First-principles data

When an O atom (bonded to 2 In and 2 Zn; 3.62 Å from the defect) at interstitial H (charge -1; as a hydroxyl; nearest metals Zn at 2.6 Å, In at 2.8 Å, In at 2.8 Å, Zn at 2.9 Å and Zn at 3.1 Å) in amorphous InGaZnO4 with a low mass density of 4.75 g cm⁻³ is calculated with r2SCAN meta-GGA (remark: such values missed their lab check; a learned potential made the glass; it may ionize in a larger cell; metals trap two of the electrons, and in HSE06 such forms are almost never as stable as charge +1), the ¹⁷O NMR quadrupolar coupling parameter C_Q is 3.57 MHz and the electric-field-gradient (EFG) asymmetry η is 0.78.